First-principles data

Crystal	Space group	Theory	Shear modulus [GPa]	Young's modulus [GPa]
orthorhombic AgTaB2O6	No. 31	r2SCAN	26.6	66